DFT results

DFT (r2SCAN) gives a neutral vacant Y site (site 1 of 3) in Y<sub>5</sub>Pd<sub>4</sub>Ga (space group P4/mmm, no. 123) (pure-element reservoirs, 40-atom supercell) a defect formation enthalpy ΔH<sub>f</sub> of 2.40 eV.
DFT (LDA) gives fluorite-type PtSn2 (space group Fm-3m) a DOS within ~0.4 eV of E<sub>F</sub> of 0.380 states/eV per atom.
hybrid DFT (HSE06) gives a neutral vacant Al site (site 3 of 3) in ScAl<sub>2</sub>N<sub>3</sub> (space group P-6m2, no. 187) (pure-element reservoirs, 48-atom supercell) (remark: doubtful: it includes the strain energy of another functional's geometry) a defect formation enthalpy ΔH<sub>f</sub> of 8.43 eV.
DFT-PBEsol gives Y<sub>4</sub>Cd<sub>4</sub>Al<sub>3</sub>Ga (space group Imm2, no. 44) (remark: doubtful: the cell and its end members may not have kept one structure) an energy relative to the composition-weighted average of YCdAl and YCdGa in their P63/mmc forms of 0.589 meV atom⁻¹.